DFT results

crystal, functional, remark, solute segregation energy from the preferred site in bulk iridium (negative for binding) [eV]
Cu diffusion along the fcc-Ir (001) Σ5 twist grain boundary, r2SCAN meta-GGA, this method missed its lab check, -0.27